Computed values

* ZrHfO4 (space group Pc, #7), H_i-W_Hf, polar orthorhombic phase, Hf and Zr in alternate (001) planes, charge -1, spin 1, about C1 symmetry, nucleus: Zr with 7 O at 2.04 to 2.26 Å, 3.41 Å from the atom with the most spin: HSE06 (remark: hardly checked against measurements for such a metal; the isotropic part lacks core polarization) axial ⁹¹Zr hyperfine coupling b (A∥ = a + 2b) -0.44 MHz
* monoclinic ZrO2 (space group P21/c), Ga on Zr's site next to N on O's site, charge +1, spin 1/2, on the O site with 3 Zr at a mean 2.09 Å, about C1 symmetry, nucleus: Zr with 7 O at 2.02 to 2.37 Å, 3.29 Å from the atom with the most spin: DD-PBE0 on HSE06 geometries (remark: this charge is never the stable one; the isotropic part lacks core polarization) axial ⁹¹Zr hyperfine coupling b (A∥ = a + 2b) -2.07 MHz